Simulation summary

Formula & System & Method & Remark & Result \\
\hline
reaction chd* → cyclo[CH2CHCHCHCHCH]* + H* on Al/Ru-terminated RuAl(110) & chd: 1,3-cyclohexadiene & RPBE//rev-vdW-DF2 & not checked against measurements & reaction energy (each species adsorbed separately) -0.34 eV \\
orthorhombic antipolar Hf$_{0.5}$Zr$_{0.5}$O$_{2}$ (space group No. 61, Pbca) containing gadolinium on 12.5% of its cation sites and charge-balancing oxygen vacancies on 3.12% of its O sites & lattice-matched to the polar phase's (001) plane under 0% biaxial strain, own minimum-energy orientation, cation disorder from a single Hf$_{14}$Zr$_{14}$Gd$_{4}$O$_{62}$ SQS & r²SCAN+rVV10 & not checked against measurements & energy relative to the polar Pca21 film -0.9 meV per formula unit \\